DFT results

We ran optB86b-vdW on PdAu<sub>2</sub>In (Fm-3m) and found that its enthalpy of formation is -0.21 eV/atom.
We ran rMS-RPBEl on Mo<sub>3</sub>Si<sub>2</sub> (P4/mbm) and found that its enthalpy of formation is -0.24 eV/atom.
We ran DFT (PBEsol) on SrScAl2 (Amm2) and found that its enthalpy of formation is -0.17 eV/atom.
We ran DFT (r2SCAN) on Ga<sub>4</sub>NP<sub>2</sub>As (Cm) (-1.2% biaxial strain parallel to (001)) and found that its a-axis length is 12.16 angstrom, its lattice parameter b is 3.689 angstrom, its c lattice constant is 6.512 angstrom, its calculated density is 4.961 g/cm3, its average nearest-neighbor distance is 2.165 angstrom and its shortest P–neighbor distance in the first coordination shell is 2.296 angstrom.